Calculated properties

According to DD-PBE0 on HSE06 geometries, a defect pair of C on the B site and Mg on the B site (CB–MgB) in hexagonal BN (at the measured lattice, charge +1, spin 1/2, about C1 symmetry, nucleus: B with 3 N at 1.43 to 1.46 Å, 1.43 Å from the atom with the most spin) has an isotropic ¹¹B hyperfine coupling a of -9.02 MHz, an axial ¹¹B hyperfine coupling b (A∥ = a + 2b) of 5.31 MHz, a quadrupole coupling eQVzz/h of ¹¹B of 3.64 MHz and a net spin on the atom (in its Voronoi cell) of 0.009 electrons.